Calculated properties

Within r²SCAN+rVV10, a neutral cadmium antisite on the tellurium site in Cd₃S₂Te (P3m1) (cell size N_atoms = 24) is found to have a largest local magnetic moment (spin contribution) of 0.000 μ_B.
Na3LiMn2Br4Cl4 (Pm) was studied in LDA, where its largest local magnetic moment (spin contribution) equals 4.298 μ_B.
A two-dimensional crystal of HfTi₂VSe₈ (P2/m) (layer count 2) was studied in HSE06+D3(BJ), where its largest local magnetic moment (spin contribution) equals 1.734 μ_B.
W3ReS4Se4 (Pmm2) was studied in HSE06+D3(BJ), where its largest local magnetic moment (spin contribution) equals 0.674 μ_B.
the EuSnF₇(100) surface (P2₁) (film 11.8 angstroms in thickness) was studied in PBEsol, where its largest local magnetic moment (spin contribution) equals 5.964 μ_B.
Cs2InCrBr6 (Fm-3m) was studied in r2SCAN (remark: not the ground state), where its largest local magnetic moment (spin contribution) equals 3.040 μ_B.
the AgCrTe₂(11-20) surface (R-3m) (film 7.9 angstroms in thickness) was studied in r2SCAN, where its largest local magnetic moment (spin contribution) equals 3.499 μ_B.
Within LDA, Se₃₆S₁₇I (C2) (remark: doubtful: the moment doesn't fit the electron count, so bands are partly filled on this k-mesh) is found to have a largest local magnetic moment (spin contribution) of 0.138 μ_B.
BaFe2F8 (C2) was studied in r2SCAN, where its largest local magnetic moment (spin contribution) equals 4.105 μ_B.
Sr4IrO6 (R-3c) was studied in optPBE-vdW, where its largest local magnetic moment (spin contribution) equals 0.580 μ_B.
Within HSE06+D3(BJ), a sheet of VP2S6 (R3) (1 layer) (remark: doubtful: the run may have ended in a false, metastable or unconverged electronic or spin state) is found to have a largest local magnetic moment (spin contribution) of 1.659 μ_B.
Neutral interstitial iodine in cesium calcium iodide (CsCaI₃) (R-3c) (cell size N_atoms = 30) was studied in PBEsol (remark: doubtful: the cell, or its vacuum, may be too small for this result), where its largest local magnetic moment (spin contribution) equals 0.344 μ_B.